Simulation summary

crystal, symmetry, theory, remark, hole mass (harmonic mean over directions) [m_e]
BaCa2SrNb2O9, P-3m1, AM05, doubtful, 1.977
Ca₂AgCuS₄, "C2/m, no. 12", hybrid DFT (HSE06), doubtful, 0.504